Calculations on thermal ALD of Ru on Ru(0001) from Ru(cymene)(chd), then HI, then H2 (doses: 10 Pa for 2 s then 100 Pa for 10 s then 100 Pa for 10 s, with 5 s purges, chd: 1,3-cyclohexadiene, cymene: p-cymene) with a mean-field microkinetic model on RPBE//rev-vdW-DF2 (worse than guessing on published processes) (remark: this model missed its lab check; the model has no sink for the precursor's carbon, so any that stays limits growth; no growth of Ru; that may be false, as this functional puts deposition too far uphill) yield a net Ru growth per cycle (100 °C) of 0.00 atoms/nm², a net Ru growth per cycle (200 °C) of 0.00 atoms/nm², a net Ru growth per cycle (300 °C) of 0.00 atoms/nm² and a net Ru growth per cycle (400 °C) of 0.00 atoms/nm².